Computed values

## α-Al2O3, Ge_Al-N_O associate, charge 0, C1 symmetry
PBEsol at r2SCAN's lattice results
d(N–Ge) at the defect: 1.786 Å